- amorphous SiO2 with 4.1 OH per nm², reaction O-[C3H9Si]* + Si(NCO)4 → O-Si(NCO)3* + [C3H9Si]NCO at a full inhibitor layer of (dimethylamino)trimethylsilane (bound by SiMe3(NMe2) + H* → SiC3H9* + C2H7N; 2.8 per nm²), less one molecule per cell,, 1.45 nm² cell: r²SCAN+rVV10 (remark: one patch of a glass that a learned potential made; the slab has a lower form) d_short(Si-N) of the reacting pairs at the TS 1.79 Å, transition-state Si-N distance of the reacting pairs, longer of the two 2.10 Å, d_short(Si-O) of the reacting pairs at the TS 1.83 Å, transition-state Si-O distance of the reacting pairs, longer of the two 2.19 Å